Computed values

[GGA-PBEsol] monoclinic Ca6Mg5Al (space group C2/m, no. 12), Sn substituting for Mg (SnMg) (site 1 of 3), 1 out of 10: electronic density of states near the Fermi level (within about 0.4 eV) = 0.700 states/eV per atom
[rev-vdW-DF2] orthorhombic CaAuAl (space group Pnma, no. 62), neutral Au on the Ca site (AuCa), 24-atom simulation cell: electronic density of states near the Fermi level (within about 0.4 eV) = 0.418 states/eV per atom
[MS0] TaTi2C2Si (space group P-3m1): electronic density of states near the Fermi level (within about 0.4 eV) = 0.260 states/eV per atom
[LDA] tetragonal Mg12In3Bi (space group P4/mmm, no. 123), Zn substituting for Mg (ZnMg) (site 1 of 5), 1 out of 24 (remark: doubtful): electronic density of states near the Fermi level (within about 0.4 eV) = 0.360 states/eV per atom
[HSEsol] KZrTe2 (space group R3m), Br substituting for Te (site 2 of 2), 1 in 14 (remark: doubtful: the cells may differ in a second way, such as a distortion that only some of them made, so their differences needn't come from the stated change): electronic density of states near the Fermi level (within about 0.4 eV) = 0.246 states/eV per atom
[r2SCAN+SOC] cubic Nb15Rh (space group Pm-3m, no. 221), Sc substituting for Nb (ScNb) (site 4 of 4), 1 out of 30: electronic density of states near the Fermi level (within about 0.4 eV) = 1.128 states/eV per atom
[r²SCAN] tetragonal YbBi2O4I (space group P4/mmm, no. 123), N substituting for O (NO), 1 out of 16 (remark: doubtful: two programs disagree under PBEsol): electronic density of states near the Fermi level (within about 0.4 eV) = 1.329 states/eV per atom
[GGA-PBEsol] monoclinic CaY2Au2CuIn3 (space group Cm, no. 8): electronic density of states near the Fermi level (within about 0.4 eV) = 0.470 states/eV per atom
[HSE] NbRhCoGa (space group I-4m2), neutral Ga vacancy, 32-atom cell: electronic density of states near the Fermi level (within about 0.4 eV) = 0.293 states/eV per atom
[r²SCAN] Pt3Bi4Te2 (space group P31m), I substituting for Te, 1 in 6: electronic density of states near the Fermi level (within about 0.4 eV) = 0.424 states/eV per atom
[LDA] Y3AlN (space group Cmcm): electronic density of states near the Fermi level (within about 0.4 eV) = 0.749 states/eV per atom
[HISS] rhombohedral LaY4Se5 (space group R-3m, no. 166), neutral H interstitial defect (H_i), 30-atom simulation cell: electronic density of states near the Fermi level (within about 0.4 eV) = 0.391 states/eV per atom
[r²SCAN] tetragonal La2IrPt3Si4 (space group P-4m2, no. 115): electronic density of states near the Fermi level (within about 0.4 eV) = 0.456 states/eV per atom
[GGA-PBEsol] orthorhombic PdAu3 (space group Pmm2, no. 25), neutral Pd on the Au site (PdAu) (site 2 of 3), 32-atom simulation cell: electronic density of states near the Fermi level (within about 0.4 eV) = 0.411 states/eV per atom
[GGA-PBEsol] cubic Sr3InO (space group Pm-3m, no. 221), Sn substituting for In (SnIn), 1 out of 7 (remark: doubtful: the average over energy may be far from the value at the Fermi level itself, and can even change the other way): electronic density of states near the Fermi level (within about 0.4 eV) = 0.629 states/eV per atom
[TM] orthorhombic W2AlGe3 (space group Amm2, no. 38): electronic density of states near the Fermi level (within about 0.4 eV) = 0.327 states/eV per atom
[HSE] tetragonal Co3NiSi8 (space group P4/mmm, no. 123): electronic density of states near the Fermi level (within about 0.4 eV) = 0.213 states/eV per atom
[GGA-PBEsol] tetragonal Fe2ZnGa (space group P4/mmm, no. 123), neutral Zn monovacancy (VZn), 32-atom simulation cell: electronic density of states near the Fermi level (within about 0.4 eV) = 0.744 states/eV per atom, degree of spin polarisation around EF = -57.33 %, net magnetic moment of the simulation cell (spin only) = 34.36 μB, highest spin magnetic moment among all atomic sites = 2.215 μB
[r²SCAN] trigonal ordered Sn0.25Si0.25Ge0.5 (space group P3m1, no. 156), neutral Ge on the Si site (GeSi) (next to 1 Ge and 3 Si), 32-atom simulation cell (remark: doubtful): electronic density of states near the Fermi level (within about 0.4 eV) = 0.154 states/eV per atom
[LDA] NiAs-type titanium monosulfide, B substituting for S (BS), 1 out of 18: electronic density of states near the Fermi level (within about 0.4 eV) = 0.683 states/eV per atom
[r2SCAN+SOC] W5MoAl2 (space group P-4m2), Ge substituting for Al, 1 in 8: electronic density of states near the Fermi level (within about 0.4 eV) = 0.406 states/eV per atom
[GGA-PBEsol] hexagonal pentatitanium trisilicide, Ru substituting for Si (RuSi), 1 out of 12: electronic density of states near the Fermi level (within about 0.4 eV) = 0.797 states/eV per atom
[r²SCAN] monoclinic ordered ZrW0.5Mo0.5C2 (space group P2/m, no. 10): electronic density of states near the Fermi level (within about 0.4 eV) = 0.295 states/eV per atom
[PBEsol+U+SOC] cubic GdCu5 (space group F-43m, no. 216): electronic density of states near the Fermi level (within about 0.4 eV) = 0.447 states/eV per atom, highest spin magnetic moment among all atomic sites = 6.883 μB, maximum absolute site-resolved orbital moment m_orb = 0.003 μB
[r2SCAN+SOC] tetragonal Ti4ZnAl11 (space group P4mm, no. 99), Ga substituting for Al (GaAl) (site 6 of 7), dopant: Ga, 4.55%: electronic density of states near the Fermi level (within about 0.4 eV) = 0.344 states/eV per atom
[LDA] orthorhombic Y5AgZn2 (space group Fmmm, no. 69), Cd substituting for Zn (CdZn), 1 out of 8: electronic density of states near the Fermi level (within about 0.4 eV) = 1.208 states/eV per atom
[WC] Hf4Zr3Ti3Rh2 (space group R-3m): electronic density of states near the Fermi level (within about 0.4 eV) = 1.167 states/eV per atom
[r2SCAN+D3(BJ)] C54-titanium disilicide, In substituting for Si (InSi), 1 out of 24: electronic density of states near the Fermi level (within about 0.4 eV) = 0.373 states/eV per atom
[mBEEF] tetragonal Zr4NiSn (space group P4/mcc, no. 124), Sb substituting for Sn (SbSn), 1 out of 4: electronic density of states near the Fermi level (within about 0.4 eV) = 1.113 states/eV per atom
[GGA-PBEsol] orthorhombic La2PdAs (space group Cmcm, no. 63), neutral Pd monovacancy (VPd), 32-atom simulation cell: electronic density of states near the Fermi level (within about 0.4 eV) = 0.617 states/eV per atom
[GGA-PBEsol] hexagonal MnFe3 (space group P6_3/mmc, no. 194) (remark: doubtful): electronic density of states near the Fermi level (within about 0.4 eV) = 1.056 states/eV per atom, degree of spin polarisation around EF = -10.41 %, highest spin magnetic moment among all atomic sites = 1.090 μB
[GGA-PBEsol] MnAl12 (space group Im-3), Au substituting for Al, 2.08% Au: electronic density of states near the Fermi level (within about 0.4 eV) = 0.322 states/eV per atom